{"compound": "As4 S8 Si1", "space_group": "F-43m", "system": "external pressure of 0.5 GPa", "method": "PBEsol", "atomic volume [Å³/atom]": 21.3}
{"compound": "indium tantalate", "space_group": "Cmmm", "method": "r2SCAN", "unit cell dimension a [angstrom]": 6.754, "unit-cell edge length b [angstrom]": 6.981, "c [angstrom]": 3.144, "ρ_calc [g/cm3]": 8.059, "nearest-neighbor distance averaged over all atoms [angstrom]": 2.004, "shortest In nearest-neighbour distance [angstrom]": 2.119}
{"compound": "Hg2CuTi-type Ti2CoSi", "method": "LDA", "density of states within about 0.2 eV of the Fermi energy [states/eV per atom]": 0.878, "average Fermi velocity [10⁵ m/s]": 1.385, "spin polarization P close to the Fermi level [%]": 27.17, "Voigt–Reuss–Hill shear modulus [GPa]": 50.10, "Hill-averaged Young's modulus [GPa]": 137.4, "elastic tensor component C11 [GPa]": 245.1}
{"compound": "Ga2 Se3 Te1 Zn1", "space_group": "P1", "method": "r2SCAN", "average electronic part of the relative permittivity": 7.331, "n∞ (orientational average)": 2.708}
{"compound": "ordered Sn0.5Ge0.5S0.25Te0.5Se0.25", "space_group": "Pm", "method": "LDA", "formation energy per atom [eV per atom]": -0.24}
{"compound": "TiAuIn2", "space_group": "P4/mmm", "method": "r2SCAN", "minimum optical phonon frequency ω_min at the Γ point (imaginary modes negative) [cm^-1]": 56.41}
{"compound": "Co2SnSi2", "space_group": "P-3m1", "method": "PET-OMAD-S (machine-learned potential)", "Voigt–Reuss–Hill shear modulus [GPa]": 52.67, "Hill-averaged Young's modulus [GPa]": 142.0, "elastic tensor component C11 [GPa]": 198.7, "elastic tensor component C12 [GPa]": 119.2, "elastic tensor component C13 [GPa]": 111.4, "elastic tensor component C33 [GPa]": 352.8}
{"compound": "ordered Al0.75Ga0.25Se0.5S0.5", "space_group": "Pm", "method": "SCAN+rVV10", "formation energy per atom [eV per atom]": -0.88}
{"compound": "Al2 Ni1", "space_group": "P21/m", "method": "mBEEF", "density of states within about 0.2 eV of the Fermi energy [states/eV per atom]": 0.424}
{"compound": "Al3 As1 P2", "space_group": "Imm2", "method": "LDA", "remark": "doubtful: it includes the strain energy of another functional's geometry", "formation energy per atom [eV per atom]": -0.56}
{"compound": "Cd1 Cu2 Ge1 Te4", "space_group": "I-42m", "system": "ε_[001] = +0.8%, uniaxial", "method": "r2SCAN+D3(BJ)-ATM", "energy difference ΔE with respect to the unstrained lattice [meV/atom]": 0.210, "σ_uniaxial (tensile > 0) [GPa]": 0.305}
{"compound": "LiTaPtHg", "space_group": "F-43m", "method": "PBEsol", "atomic volume [Å³/atom]": 15.7}
{"compound": "Lu2O2S", "space_group": "P-3m1", "method": "LAK", "remark": "doubtful: it includes the strain energy of another functional's geometry", "formation energy per atom [eV per atom]": -3.47}
{"compound": "La2 Mg1 N1 Zn1", "space_group": "P4/mmm", "system": "external pressure of 4.5 GPa", "method": "PBEsol", "remark": "without LO-TO splitting", "maximum zone-center phonon frequency (no LO-TO splitting) [cm^-1]": 604}
{"compound": "YZr2NbO8", "space_group": "I-4", "method": "HSE06", "ρ_calc [g/cm3]": 5.856, "nearest-neighbor distance averaged over all atoms [angstrom]": 1.993, "unit cell dimension a [angstrom]": 5.153, "c [angstrom]": 10.51, "average of the 8 shortest interatomic distances from the Y site [angstrom]": 2.329}
{"compound": "CaCdO2", "space_group": "Pnma", "method": "r2SCAN+D4", "minimum optical phonon frequency ω_min at the Γ point (imaginary modes negative) [cm^-1]": -36.30, "average electronic part of the relative permittivity": 4.558, "n∞ (orientational average)": 2.135}